First-principles data

1. bare Mo(110) versus amorphous Al2O3 with 7.2 OH per nm², initial uptake of GaCl3 with no inhibitor, precursor at 10 Pa: transition-state theory on rev-vdW-DF2//r2SCAN+rVV10 (no better than guessing on published processes) (remark: this method missed its lab check on sticking probabilities; first steps on ideal surfaces, not a film's selectivity; one patch of a glass that a learned potential made; the slab has a lower form; this approach missed its lab check on selectivity; uptake on Al2O3 may be too high; uptake on Mo(110) may be too high) log10 of the uptake selectivity for Mo(110) over Al₂O₃ (ratio of rates) at 250 °C 0.2, log10 of the uptake selectivity for Mo(110) over Al₂O₃ (ratio of rates) at 350 °C 0.6